TiN(100) (clean surface), reaction HexSH → SH* + C6H13* (HexSH = hexanethiol), 1.16 nm² periodic slab model by r2SCAN+rVV10 (remark: crowded by its periodic images) => dTS(C–S) of the bond cleaved in the reaction 2.60 Å, lower limit of the transition-state imaginary frequency 209 1/cm